Within ωB97M-V//ωB97X-D3(BJ), loss of neutral ZrCl3 from ZrCl3(NiPr2)⁺ in the gas phase, leaving rearranged NiPr2⁺ (remark: not checked against measurements) is found to have a reaction energy for dissociation at 0 K of 0.28 eV.